La$_{6}$AlSi$_{2}$ (Immm, #71)
functional: DFT-r2SCAN
elastic constant (C44): 28.4 GPa
elastic constant (C55): 24.1 GPa
elastic constant (C66): 19.8 GPa

Ca$_{2}$LaZn$_{2}$In$_{2}$ (R-3m, #166)
functional: DFT-r2SCAN
elastic constant (C11): 98.8 GPa
elastic constant (C12): 25.2 GPa
elastic constant (C13): 21.1 GPa
elastic constant (C33): 36.3 GPa
elastic constant (C44): 34.5 GPa
elastic constant (C14): 2.8 GPa

La$_{4}$V$_{5}$Si$_{4}$O$_{22}$ (P-1, #2)
functional: r²SCAN+U
elastic constant (C11): 265 GPa
elastic constant (C12): 117 GPa
elastic constant (C13): 92.8 GPa
elastic constant (C22): 245 GPa
elastic constant (C23): 119 GPa
elastic constant (C33): 307 GPa

ZnInF4 (P1)
functional: DFT-r2SCAN
elastic constant (C45): -8.1 GPa
elastic constant (C46): 0.4 GPa
elastic constant (C56): -1.3 GPa

Pd$_{8}$Pt$_{2}$Bi (C2/m, #12)
functional: DFT-r2SCAN
elastic constant (C44): 66.9 GPa
elastic constant (C55): 27.4 GPa
elastic constant (C66): 56.1 GPa
elastic constant (C15): -16.7 GPa
elastic constant (C25): -8.3 GPa
elastic constant (C35): 20.8 GPa

YTaFe4 (F-43m)
functional: DFT-r2SCAN
elastic constant (C11): 213 GPa
elastic constant (C12): 89.6 GPa
elastic constant (C44): 82.2 GPa

MgFeScO$_{4}$ (Imma, #74)
functional: r²SCAN+U
elastic constant (C44): 99.0 GPa
elastic constant (C55): 91.4 GPa
elastic constant (C66): 66.4 GPa

BaSiB$_{2}$Se$_{6}$ (P1, #1)
functional: DFT-r2SCAN
elastic constant (C44): 20.7 GPa
elastic constant (C55): 31.0 GPa
elastic constant (C66): 16.0 GPa
elastic constant (C14): -0.1 GPa
elastic constant (C15): 2.7 GPa
elastic constant (C16): -3.2 GPa

LaCuAl$_{4}$Ge$_{2}$ (R-3m, #166)
functional: DFT-r2SCAN
elastic constant (C11): 171 GPa
elastic constant (C12): 44.5 GPa
elastic constant (C13): 44.8 GPa
elastic constant (C33): 166 GPa
elastic constant (C44): 56.4 GPa
elastic constant (C14): 14.2 GPa

Ba4PtAg2 (C2/m)
functional: DFT-r2SCAN
elastic constant (C11): 40.2 GPa
elastic constant (C12): 17.5 GPa
elastic constant (C13): 15.1 GPa
elastic constant (C22): 39.2 GPa
elastic constant (C23): 15.4 GPa
elastic constant (C33): 21.1 GPa

CaMgPd$_{2}$In$_{4}$ (Amm2, #38)
functional: DFT-r2SCAN
elastic constant (C11): 98.9 GPa
elastic constant (C12): 66.5 GPa
elastic constant (C13): 57.4 GPa
elastic constant (C22): 99.8 GPa
elastic constant (C23): 55.1 GPa
elastic constant (C33): 101 GPa

W$_{5}$Mo$_{4}$ (I4/mmm, #139)
functional: DFT-r2SCAN
elastic constant (C11): 528 GPa
elastic constant (C12): 184 GPa
elastic constant (C13): 185 GPa
elastic constant (C33): 530 GPa
elastic constant (C44): 131 GPa
elastic constant (C66): 132 GPa

CoOs(NH$_{3}$)$_{6}$(SCN)$_{6}$ (P-1, #2)
functional: r²SCAN+rVV10
elastic constant (C44): 6.7 GPa
elastic constant (C55): 8.6 GPa
elastic constant (C66): 4.5 GPa
elastic constant (C14): -2.2 GPa
elastic constant (C15): 0.8 GPa
elastic constant (C16): -1.0 GPa

Sr$_{3}$Gd$_{4}$O$_{9}$ (R3, #146)
functional: DFT-r2SCAN
elastic constant (C15): 2.3 GPa

Au$_{3}$Ga$_{2}$Bi$_{2}$ (C2/m, #12)
functional: DFT-r2SCAN
elastic constant (C46): -3.2 GPa

La$_{3}$Pt$_{3}$Bi$_{4}$ (I-43d, #220)
functional: r²SCAN+rVV10
elastic constant (C11): 116 GPa
elastic constant (C12): 67.8 GPa
elastic constant (C44): 27.2 GPa

InGe$_{2}$Te$_{3}$ (Immm, #71)
functional: r²SCAN+rVV10
elastic constant (C11): 83.9 GPa
elastic constant (C12): 15.7 GPa
elastic constant (C13): 39.3 GPa
elastic constant (C22): 138 GPa
elastic constant (C23): 21.4 GPa
elastic constant (C33): 75.1 GPa

Sc6Te2Se (C2/m)
functional: DFT-r2SCAN
elastic constant (C46): -7.7 GPa

AlCl3 (C2/m)
functional: r²SCAN+rVV10
elastic constant (C46): -1.6 GPa

Li$_{2}$C$_{2}$O$_{4}$ (P2$_{1}$/c, #14)
functional: DFT-r2SCAN
elastic constant (C11): 17.9 GPa
elastic constant (C12): 24.1 GPa
elastic constant (C13): 10.9 GPa
elastic constant (C22): 94.8 GPa
elastic constant (C23): 21.9 GPa
elastic constant (C33): 153 GPa

MgAl2(PO4)2(OH)2·8H2O (P-1)
functional: DFT-r2SCAN
elastic constant (C11): 149 GPa
elastic constant (C12): 39.6 GPa
elastic constant (C13): 37.5 GPa
elastic constant (C22): 133 GPa
elastic constant (C23): 22.0 GPa
elastic constant (C33): 109 GPa

Y$_{2}$Ge$_{2}$O$_{7}$ (C2/m, #12)
functional: DFT-r2SCAN
elastic constant (C11): 256 GPa
elastic constant (C12): 93.8 GPa
elastic constant (C13): 106 GPa
elastic constant (C22): 168 GPa
elastic constant (C23): 110 GPa
elastic constant (C33): 187 GPa

K$_{2}$Fe$_{2}$O(BO$_{3}$)$_{2}$ (P321, #150)
functional: r²SCAN+U
elastic constant (C11): 98.4 GPa
elastic constant (C12): 41.9 GPa
elastic constant (C13): 30.4 GPa
elastic constant (C33): 54.2 GPa
elastic constant (C44): 11.4 GPa
elastic constant (C14): -2.5 GPa

Sc$_{4}$Bi$_{2}$PSe (P2/m, #10)
functional: DFT-r2SCAN
elastic constant (C44): 60.0 GPa
elastic constant (C55): 58.8 GPa
elastic constant (C66): 45.6 GPa
elastic constant (C15): -14.5 GPa
elastic constant (C25): 14.8 GPa
elastic constant (C35): -0.5 GPa

Cr$_{7}$Se$_{8}$ (C2/m, #12)
functional: DFT-r2SCAN
elastic constant (C44): 30.2 GPa
elastic constant (C55): 28.9 GPa
elastic constant (C66): 30.9 GPa
elastic constant (C15): -0.8 GPa
elastic constant (C25): -3.3 GPa
elastic constant (C35): 1.9 GPa

Hf$_{3}$Al$_{3}$N (Fd-3m, #227)
functional: DFT-r2SCAN
elastic constant (C11): 294 GPa
elastic constant (C12): 82.6 GPa
elastic constant (C44): 97.3 GPa

YMg5Ag6 (P2/m)
functional: DFT-r2SCAN
elastic constant (C11): 120 GPa
elastic constant (C12): 56.3 GPa
elastic constant (C13): 27.3 GPa
elastic constant (C22): 88.9 GPa
elastic constant (C23): 64.1 GPa
elastic constant (C33): 118 GPa

Pd$_{6}$SnBi (P4/mmm, #123)
functional: DFT-r2SCAN
elastic constant (C11): 201 GPa
elastic constant (C12): 122 GPa
elastic constant (C13): 127 GPa
elastic constant (C33): 201 GPa
elastic constant (C44): 54.1 GPa
elastic constant (C66): 52.9 GPa

Tm$_{4}$RhIn (F-43m, #216)
functional: DFT-r2SCAN
elastic constant (C11): 119 GPa
elastic constant (C12): 46.5 GPa
elastic constant (C44): 36.3 GPa

Hf$_{2}$Cr$_{4}$Al$_{3}$C$_{3}$ (C2/c, #15)
functional: DFT-r2SCAN
elastic constant (C44): 130 GPa
elastic constant (C55): 132 GPa
elastic constant (C66): 141 GPa
elastic constant (C15): -2.0 GPa
elastic constant (C25): -4.9 GPa
elastic constant (C35): -2.9 GPa

Mn$_{4}$SnSe$_{8}$ (R-3m, #166)
functional: DFT-r2SCAN
elastic constant (C11): 85.5 GPa
elastic constant (C12): 22.3 GPa
elastic constant (C13): 17.2 GPa
elastic constant (C33): 39.1 GPa
elastic constant (C44): 19.6 GPa
elastic constant (C14): -3.8 GPa

Y$_{2}$Mn$_{2}$Si$_{2}$C (C2/m, #12)
functional: DFT-r2SCAN
elastic constant (C11): 199 GPa
elastic constant (C12): 64.2 GPa
elastic constant (C13): 28.4 GPa
elastic constant (C22): 160 GPa
elastic constant (C23): 92.7 GPa
elastic constant (C33): 173 GPa